DFT results

According to the Wannier-Mott model (on r2SCAN's masses and permittivity), tetragonal TlF (thallium fluoride) (No. 129) has an exciton binding energy in the hydrogenic Wannier model of 0.179 eV and a Wannier-Mott exciton radius of 9.0 Å.